Calculated properties

Compound; Space group; System; Method; Result
La2CoSb4; P-4m2; double counting: fixed, kelvin: 600; PBEsol+DMFT at 600 K with a fixed double counting; magnetic ions' share of the states at the poorer edge of the gap by DMFT, taken as 0 if there is no gap or a wide band sets it 0.00 %
LaTaON₂; I2₁2₁2₁, #24; (010) face; r2SCAN+rVV10; surface energy 1.7 J/m²